DFT-r2SCAN run on Y3Co2Pd intermetallic in P4/mmm finished: elastic shear modulus = 46.2 GPa, Young's modulus (Y) = 117 GPa, Poisson's ratio = 0.26, mass per unit volume = 6.75 g cm⁻³, bulk modulus B = 83.0 GPa, universal anisotropy index (5G_V/G_R + K_V/K_R − 6) = 0.09
DFT-r2SCAN run on Ba2AuGa2 intermetallic in C2/c finished: ħω_p = 2.32 eV, Fermi velocity v_F (rms) = 3.64 ×10⁵ m/s, ρ_0λ product = 35.2 ×10⁻¹⁶ Ω m², smallest principal plasma frequency = 1.92 eV, maximum Drude plasma frequency = 2.83 eV, ρλ along the most favorable axis = 25.8 ×10⁻¹⁶ Ω m²
DFT-r2SCAN run on Mg6GaSn5 intermetallic in P2/m finished: volume = 22.7 Å3/atom
DFT-r2SCAN run on V4WMo intermetallic in F-43m finished: calculated band gap = 0.00 eV
DFT-r2SCAN run on Fr3CuF6 in P-1 finished: calculated band gap = 2.26 eV
DFT-HSE06 run on CeCu6O8Cl in Fm-3m finished: calculated energy gap for one spin direction = 2.72 eV
DFT-r2SCAN run on La6RhIr2Pd intermetallic in R3 finished: g(E_F) = 0.66 per eV per atom
DFT-r2SCAN run on TmAgS2 in I41md (remark: 4f levels left out) finished: band gap pressure coefficient = 9.9 meV/GPa, calculated bandgap volume deformation potential α_V = -0.69 eV, bulk modulus B = 69.9 GPa